DFT results

Formula	System	Functional	Wiberg index for the titanium–fluorine bond	Ti–oxo Wiberg bond index	WBI_min(Ti–OH2)	Largest Ti–water Wiberg bond order
aqueous [TiOF(H2O)4]⁺ ion	singlet with a distorted octahedral ligand arrangement	ωB97M-V/SMD//B3LYP-D4 with no outer waters	0.71	2.00	0.16	0.36